First-principles data

## Ag2HgSiSe4 [Pmn21]
DFT (PBEsol) results
lowest optical phonon at the zone centre (negative if imaginary): 15.91 cm⁻¹

## Mg2SCl2 [P-3m1]
rev-vdW-DF2 results
electron effective mass: 0.49 m_e

## Ti3Au2NiGaAl2 [#38], keeping the Ti3Rh2NiGaAl2 lattice
hybrid DFT (HSE06) results
density of states within about 0.2 eV of the Fermi level: 0.430 states/eV per atom

## Sc2RuNi [Fm-3m]
DFT (r2SCAN) results
remark: doubtful: two programs disagree under PBEsol
resistivity at 300 K: 5 μΩ cm

## CoNi3S4 [#215]
BEEF-vdW results
formation energy: -0.4 eV/atom

## Ag2AuTlTiS4 [#111]
MACE-MPA-0 (machine-learned potential) results
formation energy: -0.5 eV/atom

## RbLiPtF6 [#149]
DFT (r2SCAN) results
calculated band gap: 3.3 eV

## Pd4Ag3Au [#166]
DFT (PBEsol) results
elastic constant C33: 272.1 GPa
elastic constant C44: 46.54 GPa
highest zone-centre vibration of the computed cell: 213.5 cm⁻¹
energy of mixing from PdAg and PdAu in the R-3m structure: -11.20 meV/atom
Poisson's ratio (Hill average): 0.350
longitudinal speed of sound in a polycrystal: 4.374 km/s